Relaxed structures from a DFT study of these cases:
- C on Ga's site with added H near the interface of Si3N4 on the polar faces of GaN
- C on Ga's site near the interface of Si3N4 on the polar faces of GaN

They can include metastable forms and reference structures, such as a clean host or a free molecule. Learned potentials proposed many of the starting structures, and made any amorphous part.

A periodic cell (Ga75H22N146Si50, net moment 1 μB), relaxed in r2SCAN:
293
Lattice="11.4786 0 0 -0.4415 11.4701 0 -0.2932 -0.2245 23.9293" pbc="T T T"
H 7.251 10.297 0.021
N 10.162 1.231 0.443
N 0.028 6.629 0.535
N 9.184 4.404 0.683
N 1.687 0.433 0.84
N 6.996 1.966 0.792
N 3.84 2.716 0.836
N 0.764 3.567 0.835
N 6.137 4.977 0.756
N 2.168 8.859 0.816
N 10.54 9.636 0.782
N 4.305 11.099 0.774
N 3.059 5.776 0.85
N 8.304 7.356 0.926
N 5.267 8.08 0.879
N 7.42 10.403 1.011
Ga 8.74 2.499 1.249
Ga 1.782 7.03 1.343
Ga 10.134 7.84 1.346
Ga 9.234 10.972 1.316
Ga 6.532 0.274 1.443
Ga 0.405 1.679 1.358
Ga 5.694 3.171 1.405
Ga 10.951 4.875 1.416
Ga 4.756 6.26 1.392
Ga 0.844 10.182 1.385
Ga 3.373 0.904 1.453
Ga 2.585 4.088 1.462
Ga 7.847 5.56 1.457
Ga 3.919 9.343 1.472
Ga 6.997 8.614 1.559
N 0.358 1.742 3.336
N 8.798 2.504 3.268
N 10.966 4.829 3.337
N 1.668 7.085 3.319
N 10.101 7.849 3.308
N 9.222 10.938 3.296
N 6.538 0.2 3.397
N 3.473 0.955 3.403
N 5.657 3.257 3.366
N 2.572 4.008 3.405
N 7.88 5.548 3.378
N 4.834 6.302 3.355
N 3.916 9.391 3.384
N 0.818 10.122 3.36
N 6.998 8.612 3.463
Ga 1.683 0.45 3.986
Ga 10.093 1.237 3.99
Ga 7.016 1.996 3.958
Ga 3.902 2.739 4.026
Ga 0.805 3.511 3.996
Ga 9.213 4.266 3.981
Ga 6.109 5.025 4.014
Ga 3.027 5.818 3.973
Ga -0.06 6.601 4.01
Ga 8.348 7.336 4.015
Ga 2.13 8.856 4.014
Ga 10.533 9.647 3.974
Ga 7.456 10.427 4.004
Ga 4.347 11.168 4.049
Ga 5.218 8.082 4.051
H 3.437 7.565 4.851
N 7.008 1.988 5.93
N 9.216 4.275 5.933
N 10.526 9.65 5.935
N 1.686 0.461 5.96
N 10.093 1.225 5.955
N 3.904 2.739 5.978
N 0.807 3.509 5.952
N 6.116 5.032 5.958
N 3.017 5.784 5.966
N -0.064 6.583 5.959
N 8.348 7.344 5.956
N 5.246 8.1 6.006
N 2.116 8.889 5.986
N 7.456 10.418 5.957
N 4.344 11.159 5.995
Ga 6.56 0.209 6.597
Ga 3.446 0.962 6.621
Ga 0.377 1.733 6.624
Ga 8.763 2.493 6.586
Ga 5.674 3.243 6.591
Ga 2.573 4.006 6.608
Ga 10.98 4.789 6.59
Ga 7.886 5.553 6.562
Ga 4.789 6.296 6.607
Ga 1.708 7.084 6.601
Ga 10.107 7.879 6.6
Ga 7.019 8.63 6.582
Ga 3.896 9.375 6.617
Ga 0.798 10.163 6.628
Ga 9.215 10.914 6.609
N 8.76 2.497 8.538
N 5.668 3.237 8.543
N 10.993 4.791 8.543
N 7.881 5.566 8.5
N 1.718 7.089 8.54
N 7.001 8.629 8.525
N 6.548 0.195 8.56
N 3.446 0.966 8.577
N 0.389 1.728 8.598
N 2.577 4.014 8.565
N 4.79 6.288 8.551
N 10.111 7.905 8.55
N 3.893 9.358 8.555
N 0.815 10.152 8.598
N 9.215 10.911 8.57
Ga 9.206 4.301 9.128
Ga -0.054 6.601 9.141
Ga 8.338 7.354 9.123
Ga 5.237 8.083 9.141
Ga 10.087 1.228 9.197
Ga 6.994 1.979 9.188
Ga 3.899 2.748 9.22
Ga 0.832 3.514 9.246
Ga 6.131 5.016 9.159
Ga 3.014 5.799 9.2
Ga 2.133 8.861 9.224
Ga 7.445 10.4 9.19
Ga 4.319 11.142 9.178
Ga 1.708 0.445 9.288
Ga 10.545 9.681 9.287
N 8.347 7.377 11.037
N 10.065 1.243 11.137
N 9.199 4.341 11.052
N 6.143 4.984 11.109
N 3.006 5.801 11.145
N -0.058 6.635 11.06
N 5.247 8.047 11.077
N 4.278 11.094 11.113
N 6.994 1.96 11.156
N 3.898 2.756 11.174
N 0.828 3.527 11.243
N 2.147 8.833 11.181
N 7.431 10.395 11.157
N 1.72 0.43 11.271
N 10.555 9.743 11.32
Ga 6.477 0.155 11.715
Ga 8.775 2.565 11.698
Ga 10.961 4.868 11.655
Ga 7.872 5.623 11.717
Ga 4.798 6.251 11.704
Ga 10.093 7.898 11.734
Ga 7 8.587 11.703
Ga 5.67 3.218 11.777
Ga 1.677 7.05 11.817
Ga 3.933 9.282 11.751
Ga 3.493 0.965 11.867
Ga 0.351 1.712 11.857
Ga 2.604 4.052 11.924
Ga 9.128 11 11.871
Ga 0.93 10.104 12.012
H 3.775 1.12 13.449
H 0.205 1.517 13.393
N 6.102 -0.013 13.546
N 8.945 2.948 13.55
N 10.793 5.198 13.587
N 8.082 5.774 13.633
N 5.013 6.099 13.6
N 9.998 7.818 13.63
N 6.984 8.28 13.592
N 1.403 7.122 13.74
N 4.06 8.677 13.743
N 2.952 4.271 13.798
N 9.026 -0.011 13.932
N 5.58 3.131 13.864
H -0.015 4.533 14.004
N 1.568 9.81 13.959
H 6.551 3.378 14.088
Si 9.15 4.57 14.082
Si 8.402 7.417 14.149
H 4.264 9.614 14.124
Si 5.497 7.606 14.194
Si -0.217 6.834 14.265
Si 4.557 4.645 14.354
H 0.447 2.654 14.45
Si 2.385 8.331 14.481
H 9.324 10.961 14.482
Si 5.593 1.32 14.57
Si 6.959 11.167 14.616
Si 8.833 1.709 14.709
N 0.551 3.394 15.15
N 7.253 1.367 15.275
Si 2.175 3.899 15.265
Si 0.894 10.591 15.252
N 1.519 0.799 15.502
N 9.203 4.323 15.749
N 10.669 10.637 15.677
N 3.367 2.73 15.845
N 4.654 0.448 15.901
N 10.095 1.83 15.908
N 5.694 7.641 15.905
N 8.47 7.854 15.856
N 6.589 10.166 15.925
N -0.386 6.784 16.015
N 4.71 4.825 16.085
Si 10.613 3.453 16.172
N 2.804 8.035 16.169
Si -0.104 0.798 16.28
Si 3.019 1.168 16.277
H 9.045 5.112 16.361
N 1.953 5.248 16.395
Si 7.039 8.581 16.441
Si 9.806 7.579 16.898
Si 4.376 7.919 16.9
N 1.289 10.022 16.895
Si 5.271 10.856 16.917
Si 4.538 3.333 16.978
H 6.422 2.051 17.059
Si 3.448 5.386 17.2
Si 0.501 5.746 17.152
Si -0.363 10.191 17.299
N 4.249 9.569 17.53
N 11.075 4.202 17.612
Si 2.511 9.16 17.602
N 5.695 2.351 17.715
H 6.812 6.038 17.834
N 2.591 1.344 17.924
N 10.304 8.909 17.941
N -0.145 0.309 18.003
N 9.398 6.428 18.087
N 4.065 6.69 18.1
N 6.856 0.112 18.17
N 3.496 3.994 18.195
N 7.087 8.759 18.153
H 2.046 0.603 18.339
H 8.744 2.13 18.649
N 0.606 6.74 18.588
Si 7.927 5.983 18.793
Si 2.67 2.723 18.933
Si 7.373 10.352 18.88
Si 10.063 3.878 19.05
Si 5.915 1.266 19.148
N 9.644 2.197 19.119
N 8.355 4.417 19.332
N 2.108 8.842 19.336
Si 10.363 0.677 19.419
Si 10.567 6.504 19.372
N 8.98 10.664 19.504
Si 10.111 9.289 19.645
Si 6.503 8.117 19.719
Si 4.278 6.268 19.824
N 4.977 -0.073 19.948
Si 1.606 7.26 19.941
N 1.296 3.02 19.962
N 3.812 2.294 20.117
N 10.928 4.969 20.075
N 5.43 4.893 20.163
N 7.499 6.852 20.246
N 2.567 5.852 20.271
N 9.899 7.763 20.318
N 4.895 7.916 20.272
N 6.641 9.747 20.317
N 6.4 2.465 20.365
Si 7.117 4.027 20.433
N 2.142 0.313 20.506
Si 1.125 4.646 20.611
N -0.027 9.882 20.599
Si 1.719 10.058 20.583
Si 3.776 0.734 20.792
Si 4.896 3.36 20.751
Si 4.781 9.73 20.802
N 10.989 0.929 21.135
Si 1.13 1.592 21.053
H -0.387 10.695 21.114
Si 8.693 7.364 21.47
H 0.165 8.226 21.52
N 0.705 7.361 21.56
N 3.139 9.872 21.676
Si 7.261 10.089 21.917
N 8.365 0.279 22.148
N 7.366 4.292 22.17
N 0.774 4.824 22.32
N 8.204 8.739 22.321
N 4.518 3.633 22.409
N 9.545 6.019 22.359
N 5.531 10.143 22.403
H 7.565 0.818 22.504
N 4.079 0.937 22.468
Si 9.805 1.253 22.5
N 1.676 2.296 22.536
N 10.122 3.028 22.519
H 5.501 6.115 22.558
Si -0.165 6.232 22.645
Si 8.97 4.39 22.835
Si 5.791 4.716 22.937
Si 3.429 2.403 23.044
Si 0.382 3.348 23.042
Si 4.053 10.828 22.955
H 1.928 8.64 23.723
H 10.177 9.396 23.69
H 7.955 7.287 23.844
H 5.02 7.915 23.789

A periodic cell (Ga75H22N146Si50, charge +1), relaxed in r2SCAN:
293
Lattice="11.4786 0 0 -0.4415 11.4701 0 -0.2932 -0.2245 23.9293" pbc="T T T"
H 7.243 10.319 0.015
N 10.16 1.237 0.442
N 0.033 6.633 0.544
N 9.19 4.404 0.679
N 1.684 0.439 0.836
N 6.999 1.965 0.787
N 3.837 2.718 0.832
N 0.764 3.57 0.833
N 6.139 4.98 0.761
N 2.164 8.866 0.822
N 10.537 9.641 0.777
N 4.303 11.097 0.777
N 8.304 7.364 0.915
N 5.266 8.085 0.914
N 3.05 5.784 0.956
N 7.418 10.412 1.005
Ga 8.744 2.499 1.242
Ga 4.765 6.258 1.259
Ga 10.135 7.848 1.341
Ga 9.234 10.982 1.309
Ga 6.527 0.276 1.44
Ga 3.369 0.904 1.448
Ga 0.398 1.682 1.354
Ga 5.689 3.155 1.384
Ga 10.954 4.879 1.413
Ga 7.868 5.569 1.436
Ga 1.76 7.056 1.369
Ga 0.834 10.194 1.381
Ga 2.573 4.061 1.465
Ga 3.901 9.359 1.485
Ga 7.018 8.63 1.553
N 0.349 1.744 3.332
N 8.794 2.508 3.264
N 5.649 3.233 3.347
N 10.973 4.84 3.335
N 1.657 7.116 3.346
N 10.091 7.858 3.305
N 9.22 10.946 3.291
N 6.528 0.193 3.394
N 3.463 0.964 3.399
N 2.553 3.992 3.403
N 7.9 5.556 3.358
N 3.884 9.4 3.401
N 0.807 10.133 3.356
N 4.796 6.338 3.502
N 7.012 8.631 3.454
Ga 1.673 0.458 3.99
Ga 10.09 1.24 3.994
Ga 7.022 1.977 3.959
Ga 3.891 2.738 4.037
Ga 0.785 3.5 4.005
Ga 9.233 4.261 3.982
Ga 6.217 4.918 3.995
Ga 2.9 5.792 3.968
Ga -0.084 6.614 4.023
Ga 8.349 7.346 4.024
Ga 2.103 8.88 4.033
Ga 10.525 9.657 3.978
Ga 7.468 10.449 4.01
Ga 5.243 8.232 4.058
Ga 4.332 11.192 4.06
H 4.887 6.258 4.522
N 7.002 1.995 5.925
N 9.209 4.282 5.928
N 6.107 5.043 5.935
N 3.016 5.814 5.935
N 10.523 9.654 5.934
N 1.682 0.465 5.959
N 10.088 1.23 5.954
N 3.897 2.752 5.978
N 0.803 3.517 5.954
N -0.074 6.59 5.963
N 8.336 7.352 5.956
N 5.22 8.106 5.984
N 2.124 8.884 5.972
N 7.45 10.422 5.956
N 4.337 11.169 5.997
Ga 6.555 0.216 6.607
Ga 3.438 0.973 6.631
Ga 0.374 1.737 6.632
Ga 8.759 2.498 6.591
Ga 5.667 3.247 6.599
Ga 2.569 4.029 6.609
Ga 10.974 4.795 6.599
Ga 7.883 5.561 6.57
Ga 1.703 7.096 6.603
Ga 10.098 7.888 6.61
Ga 7.004 8.635 6.589
Ga 3.884 9.385 6.625
Ga 0.801 10.161 6.63
Ga 9.213 10.919 6.618
Ga 4.772 6.311 6.651
N 8.755 2.503 8.537
N 5.664 3.245 8.542
N 10.988 4.797 8.544
N 7.874 5.571 8.499
N 1.715 7.094 8.537
N 6.992 8.633 8.523
N 6.544 0.201 8.561
N 3.442 0.974 8.579
N 0.385 1.734 8.598
N 2.574 4.026 8.56
N 4.786 6.295 8.563
N 10.105 7.911 8.553
N 3.888 9.363 8.555
N 0.813 10.154 8.594
N 9.211 10.915 8.572
Ga 9.202 4.306 9.135
Ga -0.059 6.607 9.146
Ga 8.332 7.36 9.13
Ga 10.083 1.234 9.203
Ga 6.991 1.985 9.195
Ga 3.894 2.757 9.226
Ga 6.13 5.018 9.174
Ga 3.002 5.804 9.215
Ga 5.232 8.097 9.158
Ga 2.129 8.866 9.233
Ga 7.442 10.406 9.197
Ga 4.314 11.15 9.186
Ga 1.703 0.448 9.293
Ga 0.829 3.519 9.251
Ga 10.542 9.687 9.295
N 8.343 7.381 11.04
N 10.061 1.248 11.139
N 9.196 4.346 11.054
N 6.14 4.988 11.115
N -0.06 6.639 11.061
N 5.244 8.052 11.085
N 4.275 11.099 11.117
N 6.991 1.966 11.158
N 3.894 2.762 11.175
N 0.826 3.532 11.242
N 3.003 5.806 11.151
N 2.145 8.837 11.184
N 7.428 10.399 11.159
N 1.714 0.432 11.268
N 10.552 9.747 11.321
Ga 6.474 0.16 11.721
Ga 8.772 2.569 11.704
Ga 10.959 4.872 11.66
Ga 7.87 5.628 11.726
Ga 4.795 6.256 11.715
Ga 10.091 7.902 11.739
Ga 6.999 8.592 11.712
Ga 5.666 3.22 11.785
Ga 1.673 7.055 11.825
Ga 3.93 9.289 11.763
Ga 3.486 0.968 11.872
Ga 0.348 1.715 11.859
Ga 2.602 4.055 11.933
Ga 9.125 11.005 11.878
Ga 0.928 10.108 12.019
H 3.749 1.118 13.448
H 0.206 1.521 13.395
N 6.104 -0.006 13.551
N 8.946 2.951 13.554
N 10.794 5.2 13.59
N 8.083 5.776 13.638
N 5.014 6.101 13.606
N 10 7.82 13.634
N 6.986 8.283 13.598
N 1.405 7.124 13.744
N 4.061 8.681 13.748
N 2.955 4.273 13.803
N 9.029 -0.01 13.933
N 5.583 3.131 13.869
H -0.013 4.535 14.008
N 1.569 9.813 13.96
H 6.555 3.381 14.089
Si 9.151 4.572 14.088
H 4.265 9.617 14.133
Si 8.404 7.42 14.154
Si 5.498 7.609 14.2
Si -0.216 6.836 14.27
Si 4.561 4.646 14.361
H 0.449 2.658 14.455
Si 2.386 8.333 14.486
H 9.328 10.962 14.483
Si 5.605 1.325 14.583
Si 6.963 11.167 14.62
Si 8.838 1.711 14.714
N 0.554 3.398 15.155
N 7.26 1.367 15.284
Si 2.178 3.9 15.271
Si 0.897 10.595 15.254
N 1.523 0.803 15.507
N 10.672 10.639 15.679
N 9.206 4.325 15.754
N 4.659 0.452 15.907
N 10.099 1.832 15.912
N 3.372 2.733 15.852
N 5.697 7.642 15.91
N 8.473 7.855 15.86
N 6.593 10.166 15.929
N -0.382 6.785 16.019
N 4.716 4.826 16.091
Si 10.617 3.456 16.177
N 2.807 8.037 16.174
Si -0.101 0.8 16.282
Si 3.023 1.17 16.281
H 9.046 5.114 16.366
N 1.959 5.249 16.402
Si 7.042 8.581 16.445
Si 9.81 7.58 16.9
Si 4.379 7.922 16.905
N 1.292 10.025 16.897
Si 5.274 10.856 16.919
Si 4.544 3.334 16.984
H 6.428 2.053 17.066
Si 3.454 5.386 17.205
Si 0.506 5.747 17.155
Si -0.361 10.192 17.299
N 4.252 9.571 17.536
N 11.078 4.204 17.618
Si 2.514 9.164 17.603
N 5.702 2.352 17.724
H 6.812 6.038 17.841
N 2.598 1.344 17.931
N 10.309 8.909 17.944
N -0.142 0.31 18.006
N 9.401 6.429 18.091
N 4.069 6.691 18.105
N 6.863 0.11 18.174
N 3.505 3.996 18.204
N 7.091 8.757 18.157
H 2.046 0.605 18.34
H 8.758 2.131 18.63
N 0.61 6.739 18.594
Si 7.931 5.984 18.794
Si 2.671 2.725 18.935
Si 7.379 10.35 18.883
Si 5.927 1.262 19.149
N 9.644 2.197 19.126
Si 10.068 3.878 19.054
N 8.36 4.418 19.336
N 2.112 8.845 19.34
Si 10.365 0.676 19.417
Si 10.57 6.505 19.374
N 8.983 10.662 19.51
Si 10.117 9.289 19.646
Si 6.506 8.116 19.72
Si 4.279 6.272 19.826
Si 1.611 7.263 19.942
N 4.984 -0.071 19.956
N 1.295 3.022 19.964
N 3.801 2.3 20.135
N 10.93 4.971 20.084
N 5.434 4.898 20.181
N 2.57 5.854 20.28
N 7.503 6.852 20.252
N 9.906 7.764 20.323
N 4.899 7.915 20.279
N 6.644 9.746 20.321
N 6.4 2.465 20.371
Si 7.119 4.027 20.428
N 2.146 0.312 20.511
Si 1.129 4.649 20.61
N -0.024 9.881 20.605
Si 1.72 10.057 20.585
Si 3.779 0.735 20.793
Si 4.897 3.36 20.752
Si 4.785 9.727 20.803
Si 1.133 1.592 21.05
N 10.992 0.93 21.136
H -0.384 10.694 21.121
Si 8.698 7.367 21.469
H 0.172 8.233 21.527
N 0.712 7.367 21.57
N 3.141 9.868 21.682
Si 7.266 10.084 21.917
N 8.367 0.277 22.149
N 7.373 4.293 22.173
N 0.786 4.83 22.328
N 8.206 8.734 22.332
N 4.523 3.633 22.418
N 9.552 6.022 22.367
N 5.534 10.134 22.413
H 7.565 0.818 22.494
N 4.082 0.935 22.473
Si 9.807 1.254 22.488
N 1.677 2.297 22.537
N 10.128 3.03 22.519
H 5.496 6.119 22.581
Si -0.159 6.237 22.641
Si 8.981 4.392 22.828
Si 5.804 4.71 22.919
Si 3.427 2.399 23.035
Si 0.384 3.349 23.036
Si 4.053 10.822 22.952
H 1.924 8.641 23.728
H 10.171 9.401 23.684
H 7.962 7.311 23.833
H 5.025 7.947 23.823

A periodic cell (Ga75H22N146Si50, charge -1), relaxed in r2SCAN:
293
Lattice="11.4786 0 0 -0.4415 11.4701 0 -0.2932 -0.2245 23.9293" pbc="T T T"
H 7.245 10.33 0.011
N 10.162 1.231 0.418
N 0.013 6.643 0.482
N 9.184 4.407 0.658
N 6.154 4.971 0.721
N 1.686 0.453 0.82
N 6.989 1.975 0.77
N 3.847 2.708 0.799
N 0.738 3.564 0.8
N 5.276 8.125 0.823
N 2.176 8.911 0.767
N 10.538 9.646 0.772
N 4.304 11.103 0.767
N 8.294 7.367 0.908
N 7.417 10.422 1
N 3.051 5.797 1.174
Ga 8.736 2.498 1.252
Ga 4.871 6.309 1.313
Ga 1.698 7.132 1.27
Ga 10.12 7.855 1.345
Ga 9.233 10.987 1.319
Ga 0.383 1.674 1.36
Ga 5.697 3.172 1.407
Ga 2.538 3.976 1.407
Ga 10.94 4.886 1.412
Ga 0.83 10.212 1.386
Ga 6.531 0.29 1.451
Ga 3.372 0.899 1.456
Ga 7.867 5.567 1.454
Ga 3.92 9.359 1.484
Ga 7.007 8.638 1.557
Ga 3.037 5.845 3.227
N 0.353 1.758 3.333
N 8.791 2.518 3.264
N 10.973 4.844 3.332
N 4.889 6.356 3.312
N 1.64 7.162 3.279
N 10.099 7.861 3.305
N 9.22 10.952 3.293
N 6.531 0.212 3.398
N 3.475 0.963 3.402
N 5.648 3.276 3.361
N 2.559 3.977 3.37
N 7.88 5.559 3.37
N 3.908 9.373 3.399
N 0.814 10.145 3.354
N 7 8.633 3.456
Ga 1.679 0.469 3.997
Ga 10.087 1.251 3.994
Ga 7.014 2.01 3.971
Ga 3.903 2.748 4.042
Ga 0.798 3.523 4.015
Ga 9.214 4.276 3.987
Ga 6.11 5.04 4.022
Ga -0.06 6.614 4.015
Ga 8.348 7.349 4.018
Ga 2.119 8.886 4.026
Ga 10.528 9.66 3.98
Ga 7.46 10.445 4.013
Ga 5.232 8.104 4.062
Ga 4.345 11.17 4.059
H 3.008 5.735 5.194
N 7.005 1.998 5.94
N 9.222 4.282 5.94
N 10.533 9.655 5.942
N 1.691 0.467 5.968
N 10.093 1.232 5.959
N 3.903 2.749 5.991
N 0.816 3.515 5.97
N 6.115 5.042 5.964
N -0.06 6.59 5.963
N 8.341 7.351 5.96
N 5.227 8.1 5.995
N 2.133 8.881 5.974
N 7.454 10.423 5.965
N 4.345 11.162 6.002
N 3.022 5.797 6.205
Ga 6.562 0.218 6.61
Ga 3.449 0.964 6.636
Ga 0.373 1.732 6.639
Ga 8.765 2.5 6.596
Ga 5.676 3.252 6.611
Ga 10.983 4.796 6.607
Ga 7.894 5.559 6.574
Ga 10.099 7.887 6.606
Ga 7.01 8.637 6.586
Ga 3.896 9.377 6.626
Ga 0.808 10.166 6.635
Ga 9.218 10.92 6.617
Ga 2.561 3.96 6.689
Ga 4.843 6.322 6.662
Ga 1.672 7.132 6.653
N 7.882 5.572 8.513
N 6.998 8.634 8.531
N 6.549 0.201 8.574
N 3.449 0.974 8.596
N 0.391 1.734 8.617
N 8.761 2.504 8.552
N 5.667 3.247 8.564
N 2.577 4.01 8.624
N 10.998 4.798 8.563
N 4.801 6.3 8.593
N 1.713 7.104 8.58
N 10.11 7.91 8.559
N 3.894 9.362 8.567
N 0.824 10.161 8.611
N 9.218 10.916 8.58
Ga 9.208 4.306 9.14
Ga 8.337 7.362 9.132
Ga 10.087 1.232 9.209
Ga 6.997 1.984 9.202
Ga 6.14 5.021 9.184
Ga 3.015 5.808 9.226
Ga -0.061 6.609 9.164
Ga 5.241 8.099 9.169
Ga 7.45 10.404 9.195
Ga 4.323 11.148 9.188
Ga 1.709 0.454 9.308
Ga 3.909 2.747 9.253
Ga 0.823 3.513 9.28
Ga 2.136 8.875 9.252
Ga 10.55 9.686 9.294
N 9.201 4.345 11.068
N 6.15 4.991 11.13
N -0.057 6.638 11.082
N 8.35 7.382 11.05
N 5.252 8.057 11.103
N 4.281 11.099 11.13
N 10.069 1.246 11.152
N 6.999 1.962 11.174
N 3.909 2.761 11.21
N 3.01 5.806 11.168
N 2.155 8.839 11.207
N 7.441 10.396 11.165
N 1.734 0.441 11.315
N 0.828 3.529 11.275
N 10.565 9.749 11.334
Ga 6.49 0.152 11.718
Ga 8.778 2.567 11.709
Ga 10.961 4.872 11.669
Ga 7.878 5.629 11.727
Ga 4.803 6.258 11.716
Ga 10.096 7.909 11.741
Ga 7.008 8.595 11.717
Ga 5.687 3.228 11.8
Ga 1.679 7.056 11.83
Ga 3.938 9.29 11.774
Ga 3.514 0.972 11.871
Ga 0.348 1.715 11.881
Ga 2.604 4.057 11.938
Ga 9.136 11.001 11.88
Ga 0.932 10.108 12.029
H 0.177 1.533 13.418
N 6.099 -0.057 13.543
H 3.945 1.179 13.506
N 8.941 2.951 13.566
N 10.791 5.199 13.604
N 8.083 5.777 13.648
N 5.01 6.102 13.613
N 10.002 7.82 13.642
N 6.988 8.278 13.607
N 2.955 4.267 13.811
N 1.406 7.12 13.756
N 4.064 8.673 13.767
N 5.585 3.148 13.868
N 9.012 -0.003 13.957
H -0.015 4.534 14.015
N 1.585 9.807 13.979
H 6.553 3.376 14.117
Si 9.147 4.57 14.093
H 4.269 9.611 14.145
Si 8.406 7.418 14.155
Si 5.5 7.604 14.203
Si -0.216 6.834 14.27
H 0.438 2.654 14.446
Si 4.565 4.642 14.355
Si 5.513 1.29 14.516
Si 2.39 8.326 14.494
H 9.312 10.966 14.493
Si 6.945 11.174 14.626
Si 8.804 1.709 14.719
N 0.55 3.383 15.159
N 7.211 1.367 15.259
Si 2.175 3.887 15.269
Si 0.898 10.586 15.259
N 1.513 0.796 15.5
N 10.672 10.627 15.681
N 3.366 2.715 15.849
N 9.2 4.322 15.762
N 4.632 0.415 15.905
N 10.079 1.825 15.917
N 5.699 7.631 15.916
N 8.475 7.855 15.863
N 6.582 10.16 15.93
N -0.382 6.782 16.02
N 4.714 4.814 16.089
Si 10.608 3.445 16.173
N 2.804 8.025 16.185
Si -0.114 0.793 16.271
Si 3.013 1.152 16.279
H 9.058 5.117 16.37
N 1.956 5.237 16.401
Si 7.04 8.578 16.44
Si 9.811 7.579 16.898
Si 4.38 7.911 16.907
N 1.296 10.027 16.906
Si 5.263 10.845 16.913
H 6.402 2.018 17.023
Si 4.541 3.319 16.97
Si 0.503 5.738 17.149
Si 3.454 5.374 17.199
Si -0.359 10.19 17.301
N 4.254 9.555 17.543
N 11.076 4.197 17.611
Si 2.516 9.155 17.602
N 5.696 2.33 17.7
H 6.818 6.032 17.82
N 2.583 1.333 17.925
N 10.313 8.905 17.944
N -0.147 0.307 17.998
N 9.402 6.426 18.087
N 4.069 6.677 18.101
N 6.863 0.102 18.164
N 3.503 3.982 18.193
N 7.093 8.751 18.152
H 2.03 0.598 18.336
H 8.759 2.126 18.603
N 0.61 6.73 18.585
Si 7.929 5.979 18.781
Si 2.666 2.716 18.922
Si 7.376 10.344 18.875
Si 10.064 3.872 19.044
Si 5.924 1.253 19.13
N 9.637 2.192 19.112
N 8.357 4.411 19.315
N 2.111 8.834 19.334
Si 10.361 0.674 19.41
Si 10.57 6.501 19.369
N 8.98 10.658 19.5
Si 10.112 9.285 19.644
Si 6.503 8.111 19.713
Si 4.283 6.261 19.817
N 4.977 -0.08 19.932
N 1.29 3.014 19.944
Si 1.612 7.252 19.929
N 3.797 2.289 20.116
N 5.434 4.886 20.149
N 10.93 4.964 20.071
N 7.496 6.843 20.235
N 6.393 2.457 20.345
N 2.573 5.843 20.267
N 9.897 7.759 20.314
N 4.897 7.907 20.27
N 6.638 9.741 20.31
Si 7.118 4.015 20.409
N 2.143 0.302 20.495
Si 1.129 4.638 20.598
N -0.026 9.874 20.601
Si 1.718 10.048 20.578
Si 4.892 3.354 20.729
Si 3.776 0.725 20.774
Si 4.781 9.725 20.793
Si 1.129 1.583 21.034
N 10.99 0.923 21.114
H -0.384 10.692 21.111
N 0.708 7.352 21.536
Si 8.687 7.357 21.458
H 0.177 8.223 21.504
N 3.138 9.863 21.669
Si 7.26 10.083 21.909
N 8.362 0.272 22.131
N 7.37 4.275 22.143
N 0.786 4.823 22.312
N 9.536 6.006 22.328
N 8.197 8.729 22.308
N 4.086 0.927 22.446
N 4.512 3.633 22.388
N 5.528 10.135 22.393
H 7.569 0.809 22.506
Si 9.809 1.239 22.491
N 1.676 2.295 22.512
N 10.12 3.024 22.487
H 5.502 6.096 22.534
Si -0.179 6.228 22.608
Si 8.969 4.38 22.816
Si 5.807 4.697 22.904
Si 3.432 2.388 23.011
Si 0.365 3.337 23.01
Si 4.053 10.822 22.951
H 5.047 8.021 23.738
H 1.949 8.741 23.675
H 10.182 9.411 23.679
H 7.944 7.304 23.827
